DFT results

Task: estimate the TASK result for a vacant N site with F introduced at the defect near the boundary between Si3N4 and (001)-oriented Si (2.1 Å into the amorphous Si3N4 from interface 1) (remark: one site in one model; shallow levels aren't counted; includes a wider rearrangement of the stack; the defect moves or rebonds away from this site).
Answer: charge state stable for all Fermi levels in the Si band gap 0.00 e

Q: What does TASK give for interstitial O near the Si(001)/Si4O5N2 interface (0.5 Å into the amorphous Si4O5N2 from interface 1, bonded to 2 Si at charge 0) (remark: one site in one model; shallow levels aren't counted; the defect moves or rebonds away from this site)?
A: The charge state stable for all Fermi levels in the Si band gap is 0.00 e.

Task: estimate the HSE06 result for O-vacancy defect near the interface between SiO2 and Si(110) (2.6 Å into the amorphous SiO2 from interface 2, at a site bonded to 2 Si) (remark: one site in one model; shallow levels aren't counted).
Answer: charge state stable for all Fermi levels in the Si band gap 0.00 e

Task: estimate the HSE06 result for a Si dangling bond (backed by two N and one O) with P in place of the Si near the interface of Si2N2O on Si(001) (3.4 Å into the amorphous Si2N2O from interface 2) (remark: one site in one model; shallow levels aren't counted).
Answer: charge state stable for all Fermi levels in the Si band gap 0.00 e

Q: What does HSE06 give for a Si dangling bond (backed by two Si and one O) with added H near the interface of Al-doped HfO2/SiO2 on Si(001) (0.5 Å into the Si from interface 4, the lower (001) face of Si against SiO2) (remark: one site in one model; shallow levels aren't counted; a lower structure may be missing)?
A: The charge state stable for all Fermi levels in the Si band gap is 0.00 e.

Task: estimate the HISS result for interstitial O near the Si(001)/HfO2 interface (0.9 Å into the amorphous HfO2 from interface 2, the lower (001) face of Si against HfO2, bonded to 1 Hf + 1 Si at charge 0, bonded to 1 Hf + 1 Si at charge -2) (remark: one site in one model; shallow levels aren't counted; the defect moves or rebonds away from this site).
Answer: charge state stable for all Fermi levels in the Si band gap 0.00 e

Q: What does HSE06 give for P on Si's site near the interface of Al2O3 on Si(001) (3.2 Å into the Si from interface 1, the upper (001) face of Si against Al2O3) (remark: one site in one model; shallow levels aren't counted; includes a wider rearrangement of the stack)?
A: The charge state stable for all Fermi levels in the Si band gap is 1 e.

Q: What does HISS give for V_O near the interfaces of an Al2O3/SiO2 bilayer on Si(001) (0.9 Å into the amorphous SiO2 from interface 4, the lower (001) face of Si against SiO2, at a site bonded to 2 Si) (remark: one site in one model; shallow levels aren't counted)?
A: The charge state stable for all Fermi levels in the Si band gap is 0.00 e.

Task: estimate the r²SCAN result for O_i near the interfaces of the ZrO2/SiO2/Si(001) stack (0.6 Å into the Si from interface 1, the upper (001) face of Si against SiO2, bonded to 2 Si at charge 0) (remark: one site in one model; shallow levels aren't counted; the defect moves or rebonds away from this site).
Answer: charge state stable for all Fermi levels in the Si band gap 0.00 e